First-principles data

r2SCAN predicts that YbAmO4 [R-3m] has an average interband ε₂ between 800 and 2500 nm of 7.8.